With rev-vdW-DF2, we obtain for H2* → 2 H* on Al/Co-terminated CoAl(110) with 7.7 Cl atoms per nm² preadsorbed (supercell area of 0.91 nm²) (remark: the program warned about an electronic state) a H-H distance in the transition state (breaking bond) of 0.97 Å, a magnitude of the transition state's imaginary frequency (rigid slab) of 1090 cm-1, a net Bader charge on the adsorbate in the transition state of -0.34 e and a zero-point correction to the forward barrier of -0.02 eV.
Calculations on the reaction H2* + Cl* → HCl* + H* on Al/Ir-terminated IrAl(110) precovered with 7.8 Cl per nm² (supercell area of 1.02 nm²) with rev-vdW-DF2 (remark: the layer rearranges into a higher form than its reference, and a lower one may exist) yield a H-H distance in the transition state (breaking bond) of 0.92 Å, a H-Cl distance in the transition state (forming bond) of 1.74 Å, a magnitude of the transition state's imaginary frequency (rigid slab) of 688 cm-1, a net Bader charge on the adsorbate in the transition state of -0.38 e and a zero-point correction to the forward barrier of 0.02 eV.
Calculations on the reaction H2* → 2 H* on Al-terminated γ-TiAl(110) precovered with 8.8 H per nm² (1.37 nm² cell) with rev-vdW-DF2 yield a H-H distance in the transition state (breaking bond) of 1.14 Å, a magnitude of the transition state's imaginary frequency (rigid slab) of 1234 cm-1, a net Bader charge on the adsorbate in the transition state of -0.88 e and a zero-point correction to the forward barrier of -0.03 eV.